DFT results

DFT (PBE) predicts that In3ScO6 (space group R3) (remark: doubtful) has a reciprocal of the direction-averaged inverse hole effective mass of 2.002 mₑ.
DFT (PBE) gives Cd4S3Te (space group Amm2, no. 38) ((010)-plane biaxial strain: +2%) (remark: doubtful: the gap is so narrow that the bands may be inverted) a reciprocal of the direction-averaged inverse hole effective mass of 0.186 mₑ.
DFT (PBEsol) predicts that Cs3AuSe (cesium gold selenide) (space group P63/mmc, no. 194) has a reciprocal of the direction-averaged inverse hole effective mass of 2.893 mₑ.
DFT (PBEsol) predicts that GeZrO4 (space group P-4m2) (remark: doubtful) has a reciprocal of the direction-averaged inverse hole effective mass of 1.540 mₑ.
DFT (PBEsol) gives low-cristobalite GaPO4 (uniaxial [010] strain of -1.6%) a reciprocal of the direction-averaged inverse hole effective mass of 3.680 mₑ, an elastic strain energy of 0.381 meV/atom and a tension-positive uniaxial stress of -0.491 GPa.
DFT (PBEsol) gives InGaO3 (indium gallium oxide) (space group R3c, no. 161) ((10-10)-plane biaxial strain: +1%) (remark: doubtful) a reciprocal of the direction-averaged inverse hole effective mass of 1.481 mₑ.
MS2 gives Li2YTe2F (space group Cmmm) a reciprocal of the direction-averaged inverse hole effective mass of 0.472 mₑ.
DFT (PBE) gives Ba3AsPO8 (space group R3m, no. 160) (uniaxial [0001] strain of +3%) a reciprocal of the direction-averaged inverse hole effective mass of 2.935 mₑ, an elastic strain energy of 3.831 meV/atom and a tension-positive uniaxial stress of 2.667 GPa.